formula, symmetry, method, result, expt.
C4H7AsO2S2, Fdd2, r²SCAN+rVV10, calculated density 2.25 g/cm3; energy relative to competing phases 159 meV/atom; cohesive energy E_c 4.21 eV per atom, -
Ba3In4Pt4, "Immm, orthorhombic", DFT-r2SCAN, calculated density 9.84 g/cm3; energy relative to competing phases -23 meV/atom; cohesive energy E_c 4.33 eV per atom; density of states at the Fermi level 0.37 per eV per atom, -
GeO4Sn, "I-4, tetragonal", DFT-r2SCAN, calculated density 3.76 g/cm3; energy relative to competing phases 260 meV/atom; cohesive energy E_c 4.67 eV per atom, -
2H-TaSe2, P63/mmc, rev-vdW-DF2, calculated density 8.44 g/cm3; energy relative to competing phases 5 meV/atom; density of states at the Fermi level 0.93 per eV per atom, density = 8.66 g/cm³ (2H)
Ag2SnTe4Tl2, "Fmm2, orthorhombic", DFT-r2SCAN, calculated density 7.27 g/cm3; energy relative to competing phases -3 meV/atom; cohesive energy E_c 2.73 eV per atom, -
Sr3CaIr2O9, P-3m1, DFT-r2SCAN, calculated density 6.92 g/cm3; energy relative to competing phases 38 meV/atom; cohesive energy E_c 5.29 eV per atom; density of states at the Fermi level 0.15 per eV per atom, -
LaNi2P2, "I4/mmm, tetragonal", DFT-r2SCAN, calculated density 6.84 g/cm3; energy relative to competing phases 21 meV/atom; cohesive energy E_c 5.05 eV per atom; density of states at the Fermi level 0.39 per eV per atom, -
BTe3Y4, "Cmmm, orthorhombic", DFT-r2SCAN, calculated density 5.71 g/cm3; energy relative to competing phases 42 meV/atom; cohesive energy E_c 4.98 eV per atom; density of states at the Fermi level 0.30 per eV per atom, -